At the DFT-PBEsol level, monoclinic sodium germyl (NaGeH₃) (space group #11) (remark: doubtful: it relaxed to a cell whose proportions differ from the given one's by over 8%) shows a formation energy from the elements of -0.07 eV atom⁻¹.

At the revTPSS level, cubic RuCr₂ (space group #227) (remark: doubtful: it includes the strain energy of another functional's geometry) shows a formation energy from the elements of 0.05 eV atom⁻¹.

According to DFT-r2SCAN, monoclinic ZnMg₃S₃Te (space group #6) has a formation energy from the elements of -1.35 eV atom⁻¹.

According to PET-OMat-S (machine-learned potential), tetragonal Ga₅P₃As₂ (space group #119) has a formation energy from the elements of -0.38 eV atom⁻¹.